When an ultrathin sheet of MoSSe is calculated with HSE06@PBE (remark: doubtful), the electron affinity is 4.07 eV.
We ran DFT-PBE on a sheet of Bi2Te2S (+1% biaxial strain in its plane) and found that its electron affinity is 4.67 eV.
We ran r2SCAN+D3(BJ) on an ultrathin sheet of ScSbSe₂Te (remark: doubtful) and found that its electron affinity is 4.00 eV.
When an ultrathin sheet of TiSeTe is calculated with DFT-PBE (remark: doubtful), the electron affinity is 5.11 eV.
We ran DFT-PBE on a sheet of SnO (-2% biaxial strain in its plane) and found that its electron affinity is 2.42 eV.
When an ultrathin sheet of molybdenum(IV) telluride is calculated with DFT-PBEsol, the electron affinity is 3.74 eV.
When an ultrathin sheet of indium(II) sulfide (+3% biaxial strain in its plane) is calculated with DFT-r2SCAN, the electron affinity is 4.60 eV.
When an ultrathin sheet of SnBiSbTe₄ (+2% uniaxial strain in its plane, at right angles to a shortest lattice vector) is calculated with DFT-PBEsol, the electron affinity is 4.51 eV.
When an ultrathin sheet of Bi₄S₃Te₃ (+1.6% biaxial strain in its plane) is calculated with DFT-PBEsol, the electron affinity is 5.24 eV.
We ran DFT-PBEsol on an ultrathin sheet of Sb₄S₃SeTe₂ (+4% uniaxial strain along a shortest lattice vector) (remark: doubtful) and found that its electron affinity is 4.85 eV.
When an ultrathin sheet of GST-124 is calculated with HSE03, the electron affinity is 4.03 eV.
We ran DFT-PBEsol on a sheet of In3GaSe4 (+4% biaxial strain in its plane) and found that its electron affinity is 4.81 eV.
We ran PBE0@PBE on an ultrathin sheet of WMo₂S₄TeSe (+3% biaxial strain in its plane) (remark: doubtful) and found that its electron affinity is 3.39 eV.
We ran DFT-PBEsol on an ultrathin sheet of platinum ditelluride (+1.5% uniaxial strain along a shortest lattice vector) and found that its electron affinity is 4.07 eV.
When an ultrathin sheet of diantimony trisulfide (+0.75% biaxial strain in its plane) is calculated with HSE06@PBE, the electron affinity is 3.98 eV.
When an ultrathin sheet of cadmium diiodide (+2% biaxial strain in its plane) is calculated with HSE06@PBE, the electron affinity is 3.53 eV.
We ran DFT-PBE on an ultrathin sheet of VSSe (+0.5% biaxial strain in its plane) (remark: doubtful) and found that its electron affinity is 5.76 eV.
We ran SCAN on an ultrathin sheet of ScGe₂SbS₅ (+1% biaxial strain in its plane) (remark: doubtful) and found that its electron affinity is 5.74 eV.
We ran HSEsol on an ultrathin sheet of BiSbSeTe₂ and found that its electron affinity is 4.55 eV.
We ran DFT-r2SCAN on an ultrathin sheet of NbS₂Br₂ and found that its electron affinity is 4.00 eV.
When an ultrathin sheet of CdInAlSe₄ is calculated with HSE06@PBE, the electron affinity is 4.33 eV.
We ran DFT-HSE06 on an ultrathin sheet of Ti₂S₃Se (remark: doubtful: this k-mesh is coarse for a metal) and found that its electron affinity is 5.43 eV.
When a sheet of CdTeMoO6 (+1.5% uniaxial strain in its plane, at right angles to a shortest lattice vector) is calculated with DFT (LDA), the electron affinity is 5.15 eV.
We ran DFT (LDA) on an ultrathin sheet of indium monoiodide and found that its electron affinity is 2.75 eV.
We ran DFT (LDA) on a sheet of GeBi2Te4 and found that its electron affinity is 4.38 eV.
When an ultrathin sheet of stannic sulfide is calculated with MS2, the electron affinity is 5.00 eV.
When an ultrathin sheet of WMoS₄ (on the lattice of WMoSe4) is calculated with DFT-PBE, the electron affinity is 4.75 eV.
When an ultrathin sheet of tungsten(IV) oxide is calculated with HSE06@PBE, the electron affinity is 4.46 eV.
We ran DFT-PBE on an ultrathin sheet of MoSeTe (remark: doubtful) and found that its electron affinity is 3.47 eV.
We ran r2SCAN+rVV10 on an ultrathin sheet of chromic bromide (+0.5% biaxial strain in its plane) (remark: doubtful) and found that its electron affinity is 4.93 eV.
When an ultrathin sheet of tungsten(IV) telluride is calculated with HSEsol (remark: doubtful: the step to a band edge, which was taken from another method's bands, may not hold here), the electron affinity is 3.35 eV.
When an ultrathin sheet of Zr₂Se₃S is calculated with DFT-PBEsol, the electron affinity is 5.28 eV.